amorphous Ga-Zn oxide (Ga:Zn = 5:1), Ga atom (bonded to 4 O; to 5 O without the defect; 3.84 Å from the defect) at an O vacancy (charge +2; the missing O was bonded to 3 Ga; nearest metals Ga at 2.0 Å, Ga at 2.2 Å, Ga at 2.2 Å, Ga at 3.1 Å and Ga at 3.6 Å); LAK on r²SCAN geometries (remark: such values missed their lab check; a learned potential made the glass); quadrupole coupling C_Q of ⁷¹Ga: 33.4 MHz
amorphous oxide of In and Ga in the atomic ratio 1:5, Ga atom (bonded to 4 O at 1.80 to 1.89 Å), sample 8, generated by quenching, no defect introduced; r²SCAN with semicore states (remark: such values missed their lab check; a learned potential made the glass); quadrupole coupling C_Q of ⁷¹Ga: -21.5 MHz
amorphous oxide of In and Ga in the atomic ratio 1:2, Ga atom (bonded to 4 O at 1.81 to 1.90 Å), sample 3, generated by quenching, no defect introduced; r²SCAN with semicore states (remark: such values missed their lab check; a learned potential made the glass); quadrupole coupling C_Q of ⁷¹Ga: 22.7 MHz
amorphous oxide of Ga and Zn in the atomic ratio 2:1, Ga atom (neighbours O at 1.88, 1.90, 1.97 and 2.01 Å; H at 1.65 Å; nearest metal Ga at 2.94 Å; 1.65 Å from the defect) at an O vacancy holding one H (charge +1; as H on metal; the missing O was bonded to 2 Ga and 1 Zn; nearest metals Zn at 1.7 Å, Ga at 1.8 Å, Ga at 3.1 Å, Ga at 3.3 Å and Ga at 3.3 Å); r²SCAN (remark: such values missed their lab check; a learned potential made the glass); quadrupole coupling C_Q of ⁷¹Ga: -10.2 MHz; field-gradient asymmetry η: 0.58